the reaction Si2H6* → SiH3SiH2* + H* on Mo(110) precovered with 10.7 O per nm² (1.12 nm² cell) was studied in RPBE//rev-vdW-DF2 (remark: the layer has a lower arrangement that the search missed; the barrier may be too low, as DFT didn't follow the whole path; any barrier to entering the layer is left out), where its E_TS − E(gas-phase reactant) equals 0.68 eV.
Within RPA on r2SCAN's orbitals, an Cu atom dissolved interstitially in amorphous Y₂Si₂O₇ (+1 charge state, average over supercells) (remark: not checked against measurements; a learned potential made the glass; from 1 of 2 cells) is found to have a change in the 10 Å migration barrier from the lowest site, relative to r2SCAN of -0.08 eV.
Within HSE06, tungsten at an interstitial site in calcium difluoride [Fm3̄m, cubic] (remark: a lower state may be missing; a further charge may be stable; this method missed its lab check) is found to have a lower end of the stable charge-state range of 0.00 e.
Within ωB97M-V/SMD//B3LYP-D4, the aqueous reaction H3PO4 + Sn(OH)3(OIn(OH)2(H2O)) → Sn(OH)3(OP(O)(OH)2) + In(OH)3(H2O) (undissociated molecules at 1 mol/L in pure water, no explicit solvent) (remark: checked against only a few measurements) is found to have a Δ_rG(25 °C) of -5.4 kJ/mol and an electronic energy change of the reaction of 5.8 kJ/mol.
Within r2SCAN+rVV10 on rescaled rev-vdW-DF2 geometries, P in place of one Si atom in the top plane of the Mo/Si-terminated tetragonal MoSi2(110) surface (remark: the same calculation in rev-vdW-DF2 missed its lab check on pure metals) is found to have a ΔE_sub (P from PH₃(g) − 3/2 H₂(g), Si to Si(s)) of -0.23 eV and a segregation energy ΔE_seg referenced to a like site 4.5 Å beneath the surface (negative values favour this site) of -0.27 eV.
The reaction O-H* + Ru(EtCp)2 → O-Ru(EtCp)* + EtCpH (Ru(EtCp)2 = bis(ethylcyclopentadienyl)ruthenium) at a full inhibitor layer of acetic acid (bound by AcOH + OH* → C2H3O2* + H2O; 5.4 per nm²) on amorphous Al2O3 with 7.2 OH per nm² (1.11 nm² cell) was studied in rev-vdW-DF2//r2SCAN+rVV10 (remark: not checked against measurements; crowded by its periodic images; from a constrained structure, not a true saddle; one patch of a glass that a learned potential made; the reference layer relaxed to a lower form; the slab has a lower form), where its activation energy E_a referenced to the adsorbed state equals 6.20 eV.
Yttrium-site titanium in cubic yttrium sesquioxide (Wyckoff 8a site, 6-fold coordinated by O, mean neighbour distance 2.28 Å) was studied in r²SCAN (remark: this charge state isn't settled; may be far off, from a poor partition), where its QTAIM charge of the Ti atom with the defect in the -2 charge state equals 2.00 e.
Within RPBE on rescaled r2SCAN geometries, fluorine at an interstitial site in dinickel silicide [Pnma, orthorhombic] (HF/H₂ atmosphere at 1 bar per gas, in the absence of compound formation) (remark: not checked against measurements) is found to have a log₁₀ solubility of F (F/host atomic ratio) at 100 °C of -57.6, a log₁₀ solubility of F (F/host atomic ratio) at 400 °C of -34.1 and a log₁₀ solubility of F (F/host atomic ratio) at 800 °C of -23.0.
Within RPBE ΔSCF on r2SCAN+rVV10 geometries, an F atom (bonded to 2 W of the surface; one of 2 alike) of reacted XeF2 (split into Xe (on W) and 2 × F (on W)) on bare W(110) slab (adsorbed at a surface density of 0.88 × 10¹⁴ per cm²) (remark: its lab check passed, but had no case like this; other products may be lower) is found to have a F 1s binding energy (referenced to the Fermi level, calibrated to one measured line) of 684.39 eV.
NH₃* + I* → NH₂* + HI* on Ir(111) was studied in rev-vdW-DF2 (remark: not checked against measurements), where its reaction energy with each species adsorbed separately equals 2.09 eV.
the reaction Mo(NH)(OH)Cl2* → Mo(OH)Cl2* + NH* on Mo/N-terminated β-Mo2N(001) was studied in harmonic transition-state theory on optB88-vdW//rev-vdW-DF2 (remark: the same calculation in rev-vdW-DF2 missed its lab check on barriers), where its log₁₀(k_−1/s⁻¹), reverse step, per site with θ = 1 for each reacting adsorbate, T = 300 °C equals 4.2.
Within PBEsol on r2SCAN geometries, the I2 stacking fault on (0001) in a random wurtzite Zn0.917Cd0.083O alloy (unsegregated) (remark: the same calculation in r2SCAN missed its lab check) is found to have a stacking fault energy (SFE) of 55.8 mJ/m².
Within ωB97X-D3(BJ), gaseous MoF3 (name: molybdenum trifluoride) is found to have a zero-point vibrational energy (ZPVE) of 0.158 eV.
The reaction C3H9OSi* + H2O → C3H10OSi + OH* at a full inhibitor layer of chlorotrimethylsilane (bound by SiMe3Cl + H* → SiC3H9* + HCl; 2.5 per nm²) on amorphous HfO₂ with 6.7 OH/nm² (slab cell with a surface area of 1.19 nm²) was studied in r2SCAN+rVV10 (remark: one patch of a glass that a learned potential made), where its product-state length of the newly formed O–Hf bond equals 1.95 Å.
Within r2SCAN+rVV10//rev-vdW-DF2, Rh(PF₃)* → Rh* + PF₃* on the Rh(211) surface (remark: this method puts whole depositions too far uphill; the slab's lower magnetic state isn't used) is found to have a reaction energy with each species adsorbed separately of -0.09 eV.
Carbon-site zirconium in zinc blende carborundum (q = +2, Zr relaxed off-site to a vacancy–interstitial-like geometry, no electron–phonon scattering, defect density 1e20 cm⁻³) was studied in PBEsol (partly with r2SCAN force constants) + T-matrix and Boltzmann transport (remark: the same calculation in r2SCAN missed its lab check on dopants that give free carriers; may not be converged in the phonon mesh; from a small supercell, whose images affect the defect strongly), where its lattice thermal conductivity at 300 K with defect scattering from the mass difference only equals 199 W/m-K.
An O atom (bonded to 1 In and 3 Zn at 1.96 to 2.11 Å) (the higher in coupling of 2 such) in In-Ga-Zn oxide (amorphous, 1:1:4 metal atomic ratio) (melt-quench model no. 4, without defects) was studied in LAK on r2SCAN geometries (remark: such values missed their lab check; a learned potential made the glass), where its ¹⁷O quadrupole coupling C_Q (eQV_zz/h) equals 1.93 MHz.
Within rev-vdW-DF2, CuCl adsorbed on Al-terminated θ-CuAl2(001) (remark: some starts fell apart, so it may be short-lived) is found to have a shortest Cu-Cu bond length at the adsorbate/surface interface of 2.40 Å, a minimum adsorbate–surface Cu–Al distance of 2.43 Å, a minimum adsorbate–surface Cl–Al distance of 2.34 Å and a Cu–Cl bond distance in the adsorbate of 2.32 Å.
An O atom (bonded to 1 In and 3 Zn; 3.61 Å from the defect) at interstitial H (charge +1; as a hydroxyl; nearest metals Ga at 2.3 Å, Ga at 2.7 Å, Zn at 2.7 Å, In at 2.8 Å and Zn at 3.0 Å) in a-InGaZnO₄ model prepared by cooling at 270 K/ps was studied in HSE06 on r2SCAN geometries (remark: such values missed their lab check; a learned potential made the glass), where its ¹⁷O quadrupole coupling C_Q (eQV_zz/h) equals 2.65 MHz.
Within r2SCAN on HSE06 geometries, hydrogen at an interstitial site neighboring nitrogen-site carbon in aluminium nitride (charge -1, spin 1/2, about Cs symmetry, nucleus: Al with 3 N at 1.90 to 1.91 Å and 1 C at 1.91 Å, 2.31 Å from the atom with the most spin, mean of 2 alike) (remark: this charge is never the stable one) is found to have a ²⁷Al nuclear quadrupole coupling constant (NQCC) of -7.93 MHz and a ∫(ρ↑ − ρ↓) dV over the atom's Voronoi cell of 0.009 electrons.
the hydrolytic cleavage in water of the germanium–hydrogen bond of germanium modeled as a Ge(GeH₃)(OH)₂–H cluster (in neat water with 3 additional explicit waters, associative route) was studied in ωB97M-V/SMD//B3LYP-D4 (remark: this method missed its lab check), where its Gibbs free energy of the reactant complex relative to the separated reactants at 25 °C equals 12.5 kJ/mol, its ΔG of the adduct intermediate with respect to the separate reactants at 25 °C equals 103.0 kJ/mol, its ΔG_TS2 (Ge-H breaking + H transfer, T = 25 °C, relative to the free reactants) equals 148.1 kJ/mol and its G(product complex) − G(separated reactants) at 25 °C equals -5.0 kJ/mol.
rutile TiO2 with 2 La for Ti and 1 O vacancy in 8 formula units (lowest arrangement found, (001) film at 0% biaxial strain, space group P1, the ideal rutile cell's axes a ≤ b, single domain at 0 K and fixed strain) was studied in GGA-PBEsol (remark: the same calculation in r2SCAN+rVV10 missed its lab check; the rutile cell is partly reconstructed; undoped rutile TiO2 comes out much too soft), where its Tr(ε_static)/3 equals 27.2, its out-of-plane static dielectric constant equals 33.4, its static κ along the a axis equals 23.6, its zero-frequency dielectric constant for E ∥ b equals 24.3 and its static permittivity parallel to the c axis equals 33.7.
Within transition-state theory on rev-vdW-DF2//r2SCAN+rVV10, the reaction O-H* + Ru(tmm)(CO)3 → O-Ru(CO)3(tmm·H)* (Ru(tmm)(CO)3 = tricarbonyl(trimethylenemethane)ruthenium) at a full inhibitor layer of 3-hexyne (bound by hexyne + H* → C6H11*; 3.0 per nm²), less one molecule per cell, on hydroxylated monoclinic ZrO2(-111), with 4.5 bridging OH per nm² (1.33 nm² cell, gas at 10 Pa) (remark: not checked against measurements; the reference layer relaxed to a lower form; with estimated vibrations) is found to have an activation energy of the reaction from the adsorbed state, from the local Arrhenius slope at 250 °C of 1.37 eV, a log10 of the surface reaction rate constant relative to the adsorbed state, k in s⁻¹, T = 250 °C of -0.1, a base-10 logarithm of the reverse rate coefficient in s⁻¹ at 250 °C of 2.4 and a log10 of the forward turnover frequency in s⁻¹ at 250 °C, neglecting the reverse reaction of -11.1.
monolayer H-WTe2 on a polar monolayer of α-In2Se3 (2×2 on √3×√3 cells, rotated by 30°, the polar layer strained to fit, as the polar layer's dipole switches from away from H-WTe2 to toward it) was studied in rev-vdW-DF2 (remark: not checked against measurements; rough, as the gap is nearly or fully closed), where its change in areal energy density equals 2.05 meV/Å^2, its change in electrostatic potential discontinuity (vacuum above the slab minus vacuum below it) equals 1.843 V, its change in the valence band offset (H-WTe2's edge minus the polar layer's) equals -0.778 eV, its change in the conduction band offset (H-WTe2's edge minus the polar layer's) equals -0.739 eV and its change in the mean electrostatic potential at H-WTe2's atoms relative to the polar layer's equals 0.748 V.
Within r2SCAN+rVV10, an inhibitor layer of pentanenitrile (bound by BuCN → C5H8N* + ½ H2) on Cu(111) (clean surface) (in-plane cell area 1.48 nm², areal density of 0.7 molecules/nm²) (remark: this layer may not form) is found to have a van der Waals surface coverage of 0.21, a widest opening diameter of 8.5 Å and a mean height of the topmost atoms of the molecules above the surface of 4.5 Å.
the gas-phase reaction Al(MeCp)I2 → Al(MeCp)I + I was studied in PBE0-D3(BJ) (remark: not checked against measurements), where its heat of reaction, ΔH, at 298 K equals 306.9 kJ/mol and its reaction entropy at 298 K and 1 bar equals 134 J/(mol K).
The reaction [C2H3O2]* + Ru(cymene)(chd) → [C2H3O2]Ru(cymene)* + chd (Ru(cymene)(chd) = (1,3-cyclohexadiene)(p-cymene)ruthenium) at a full inhibitor layer of acetic acid (bound by AcOH + OH* → C2H3O2* + H2O; 0.7 per nm²) on methyl-terminated amorphous SiO₂ with residual OH (2.8 Si-CH₃ and 1.4 OH per nm²), a model of SiOCH (1.45 nm² periodic slab, gas held at 10 Pa) was studied in transition-state theory on HSE06-D3(BJ)//r2SCAN+rVV10 (remark: not checked against measurements; from a constrained structure, not a true saddle; one patch of a glass that a learned potential made; the constraint may raise the top; the slab may have a lower form; the true top may be higher; with estimated vibrations), where its log10 of net reaction events per site per second at 150 °C, disregarding competing reactions equals -34.0, its log10 of net reaction events per site per second at 250 °C, disregarding competing reactions equals -28.1 and its log10 of net reaction events per site per second at 350 °C, disregarding competing reactions equals -24.1.
Within transition-state theory on HSE06//r2SCAN+rVV10 with r2SCAN+rVV10's prefactor, a single adatom of H on a one-layer-thick MoS₂ sheet (remark: the same calculation in r2SCAN+rVV10 missed its lab check on barriers) is found to have a single-path hopping rate in the most favorable direction at 25 °C of 460000 s⁻¹, a single-path hopping rate in the most favorable direction at 100 °C of 1.5e+07 s⁻¹, a single-path hopping rate in the most favorable direction at 250 °C of 8.3e+08 s⁻¹ and a single-path hopping rate in the most favorable direction at 400 °C of 8.1e+09 s⁻¹.
Gallium-site lithium in monoclinic gallium sesquioxide (Ga site surrounded by 6 O atoms averaging 2.00 Å away, m_tot(q = -1) = 1 μB, m_tot(q = -2) = 0 μB, q = -1 not in its ground-state configuration) was studied in HSE06 (remark: the host also self-traps holes; such values missed their lab check), where its emission linewidth at 0 K for hole capture by the -2 charge state equals 0.40 eV.
Within GGA-PBEsol, interstitial H in a stack of amorphous HfO2 between TaN(001) electrodes with 4.8 more O per nm² (3.2 Å inside the electrode from interface 1, 8.0×10¹³ per cm²) (remark: one site in one model) is found to have an atoms-in-molecules (AIM) net charge on the hydrogen atom of -0.47 e.
Within r²SCAN, a Zn atom (bonded to 4 O; 3.45 Å from the defect) at an O vacancy holding one H (charge +1; as H on metal; the missing O was bonded to 2 In and 2 Zn; nearest metals In at 2.1 Å, Zn at 2.2 Å, In at 2.5 Å, Zn at 2.7 Å and Zn at 2.7 Å) in amorphous In-Zn oxide (In:Zn = 1:3) (remark: not checked against measurements; a learned potential made the glass; without the cell's charged background, about 0.2 eV higher per unit of positive charge; with the core hole its sign may differ) is found to have an initial-state zinc 1s core-electron binding energy minus its mean value in the film without defects of -0.14 eV and an initial-state chemical shift of the Zn 1s XPS binding energy from the same atom's defect-free value of -0.10 eV.
Within ωB97M-V/C-PCM//B3LYP-D4, the aqueous cleavage of the Si-Ge bond of Si(OSiH3)(GeH3)2-GeH3 (a cluster model of SiGe under its native oxide) by HF (3 further explicit waters, etchant at 1 mol/L, associative path) (remark: this method missed its lab check; the change with temperature is unreliable; ωB97M-V's barriers for Ge and SiGe are far above those from measured etch rates) is found to have a log10 of the per-bond transition state theory rate in s⁻¹ at 80 °C in 1 M etchant of -2.2.